m-HfO2, yttrium–tin defect pair (Y_Hf–Sn_Hf), charge 0, spin 1/2, about C1 symmetry, nucleus: O with 3 Hf at 2.16 to 2.20 Å and 1 O at 2.23 Å, with the most spin | PBEsol on HSE06 geometries | a_iso(¹⁷O) -33.6 MHz | axial component of the ¹⁷O hyperfine tensor, (A∥ − A_iso)/2 -73.5 MHz | ¹⁷O quadrupolar coupling constant CQ -6.93 MHz | atomic spin population (Voronoi partitioning) 0.469 electrons